Simulation summary

r2SCAN+rVV10 run on alpha-cristobalite SiO2 (101) surface, single silanol coverage 4.9 /nm², reaction O-HfBr3* + H2O → O-HfBr2(OH)* + HBr (co-reactant's ligand exchange; following O-H* + HfBr4 → O-HfBr3* + HBr; the grafted Hf is bonded to one O and one OH of the surface), lateral cell area of 1.63 nm² finished: transition-state interatomic distance of the H–Br bond made in the reaction = 1.43 angstrom, transition-state interatomic distance of the Hf–O bond made in the reaction = 1.92 angstrom, TS bond length of the O–H bond that is cleaved = 2.12 angstrom, TS bond length of the Hf–Br bond that is cleaved = 3.32 angstrom, νi(TS), lower bound = 167 cm-1